Simulation summary

1. Ir (Fm-3m, no. 225), brittle cleavage along a (111) sheet of Be solutes occupying Ir lattice sites, 3.91 Be per nm² or 1 per 4 primitive cells of the plane, neutral cell, cut between atomic planes 2.22 Å apart: PBEsol on rescaled r²SCAN geometries (remark: not checked against measurements) change in rigid work of separation per Be atom relative to the pure crystal 0.23 eV, maximum traction under rigid separation (estimated at the r2SCAN peak-traction opening) 43.8 GPa, estimated change in peak cohesive stress (σ_max − σ_max,pure)/σ_max,pure at the r2SCAN peak-traction opening -2.2 %